First-principles data

At the SevenNet-l3i5 (machine-learned potential) level, monoclinic iron(III) arsenate(010) surface (12.2 Å film) (remark: not the ground state) shows a γ_surf of 0.58 J/m2. According to r2SCAN meta-GGA, the (001) facet of Co5Ga6 intermetallic (Immm) (18.0 Å film) has a γ_surf of 1.56 J/m2. At the optB86b-vdW level, the (110) facet of VRh8 intermetallic (I4/mmm) (11.3 Å film) (remark: doubtful: it includes the strain energy of another functional's geometry) shows a γ_surf of 2.69 J/m2. According to DFT (PBEsol), the (001) facet of rhodium boride Rh2B (Pnnm) (7.9 Å film) has a γ_surf of 2.88 J/m2. At the DFT (PBEsol) level, the (100) facet of ScRu4Sn3 intermetallic (I4/mmm) (4.5 Å film) shows a γ_surf of 1.80 J/m2. At the DFT (PBEsol) level, the (10-10) surface of YScPt (P-62m) (12.2 Å film) shows a γ_surf of 1.35 J/m2. At the MACE-MPA-0 (machine-learned potential) level, the (100) facet of TiV6Mn2 intermetallic (C2/m) (8.8 Å film) shows a γ_surf of 2.82 J/m2. According to DFT (PBEsol), the (11-20) surface of In3Al2N4As (R3m) (7.0 Å film) has a γ_surf of 0.96 J/m2. According to r2SCAN meta-GGA, ordered W0.75Mo0.25C(11-20) surface (P-6m2) (4.3 Å film) has a γ_surf of 3.97 J/m2. At the DFT (PBEsol) level, the (010) facet of NbCo intermetallic (Pnma) (5.9 Å film) shows a γ_surf of 2.78 J/m2. According to HSE06 hybrid DFT, the (111) facet of calcium rhodium boride Ca2Rh6B (Fm-3m) (9.3 Å film) (remark: doubtful: it includes the strain energy of another functional's geometry) has a γ_surf of 1.53 J/m2. According to TM, the (100) surface of SrInP (P4/nmm) (4.3 Å film) (remark: doubtful: it includes the strain energy of another functional's geometry) has a γ_surf of 0.79 J/m2.